crystal	space group	case	functional	lowest optical phonon at the zone centre (negative if imaginary) [cm⁻¹]
Ti2FeIr2PdAl2	P-4m2	-2% biaxial strain in the (001) plane	r2SCAN	110.6
CoNi₂Ga	P4/mmm, no. 123	-	PBEsol	163.9
BeCdSn2SbAs3	Cm	-	SevenNet-0 (machine-learned potential)	45.32
CoPd₂In₂	P3m1, no. 156	-	PET-OMat-S (machine-learned potential)	87.71
Ta2NbTiS8	Pmm2	-	rVV10	20.15
In4Sb3P	Cm	-1% uniaxial strain along [001]	SevenNet-l3i5 (machine-learned potential)	31.30
Hf₅S₂Se₆Te₂	P3m1, no. 156	-	rVV10	11.95
Li4Sr3SnPbN6	Cm	on the lattice of Li4Sr3SnGeN6	PBEsol	-27.13